Simulation summary

* Ti₂VSi₃ (space group Amm2, orthorhombic), (010) slab, thickness t = 7.5 Å: DFT (r2SCAN) theoretical band gap 0.00 eV
* TaW2MoN4 (space group P-6m2), (11-20) surface, 5.7 Å film: hybrid DFT (HSE06) theoretical band gap 0.00 eV
* MoSi2-type Au2Al (space group I4/mmm), (100) surface, 8.3 Å film: hybrid DFT (HSE06) theoretical band gap 0.00 eV; vs experimental value: bulk Au2Al (phase not stated): band gap = 0 eV (metallic, no gap)
* SnGe₂SiO₈ (space group P2/m, monoclinic): vdW-DF3-opt1 theoretical band gap 1.61 eV
* Ti₂IrSi₂ (space group C2/m, monoclinic), (010) slab, thickness t = 3.9 Å: r2SCAN+SOC theoretical band gap 0.00 eV
* AlSiCN (space group P3m1), (11-20) surface, 9.3 Å film: hybrid DFT (HSE06) theoretical band gap 3.15 eV
* Ta5Nb6Pd (space group Immm), (001) surface, 20.6 Å film: optPBE-vdW theoretical band gap 0.00 eV
* Mn₃Fe, (0001) thin film, ~12 Å slab cut parallel to the {0001} planes of the hexagonal parent structure: hybrid DFT (HSE06) theoretical band gap 0.00 eV
* Cs2LiSb (space group Cmcm), (010) surface, 21.8 Å film: DFT (PBEsol) theoretical band gap 0.30 eV
* Sr6RhGa2 (space group P-62m), (10-10) surface, 22.9 Å film: BEEF-vdW theoretical band gap 0.00 eV
* Fe₄CoPt₃ (space group I4/mmm, tetragonal), (100) slab, thickness t = 5.6 Å: hybrid DFT (HSE06) theoretical band gap 0.00 eV
* NiGaF₆ (space group R3̄, rhombohedral), (101̄0) slab, thickness t = 5.6 Å: DFT (PBEsol) theoretical band gap 0.52 eV
* Zr3Ni4Si4 (space group Immm): BEEF-vdW theoretical band gap 0.00 eV
* CaSn₂Se₃ (space group C2/m, monoclinic): r2SCAN+rVV10 theoretical band gap 0.57 eV
* In2GaN3 (space group P-3m1): hybrid DFT (HSE06) theoretical band gap 1.47 eV
* AgCu₂In₄ (space group Fmm2, orthorhombic): DFT (r2SCAN) theoretical band gap 0.00 eV
* CuGeNO (space group Pmc2₁, orthorhombic), (010) slab, thickness t = 20.2 Å: hybrid DFT (HSE06) theoretical band gap 2.08 eV
* CaCuO₂ (space group Cmmm, orthorhombic), (110) slab, thickness t = 18.9 Å: hybrid DFT (HSE06) theoretical band gap 0.00 eV; vs experimental value: bulk CaCuO2 (P4/mmm): band gap = 1.5 eV
* BaTaRhO₆ (space group P312, trigonal), (112̄0) slab, thickness t = 5.3 Å: DFT (PBEsol) theoretical band gap 0.39 eV
* SrMg₂Rh (space group Cmcm, orthorhombic), (001) slab, thickness t = 12.0 Å: DFT (r2SCAN) theoretical band gap 0.00 eV
* Rb₂SrSnTe₄ (space group I4̄2m, tetragonal), (001) slab, thickness t = 19.9 Å: WC theoretical band gap 1.04 eV
* SrAg2Te2 (space group I4/mmm): DD-r2SCANH theoretical band gap 1.38 eV
* Cd₃HgSeTe₃ (space group Cm, monoclinic), (010) slab, thickness t = 11.3 Å: HISS theoretical band gap 1.94 eV
* tricalcium dinitride (space group P3̄m1, trigonal), (112̄0) slab, thickness t = 9.6 Å: hybrid DFT (HSE06) theoretical band gap 1.31 eV; vs experimental value: bulk Ca3N2 (α, anti-bixbyite, Ia-3): band gap = 1.55 eV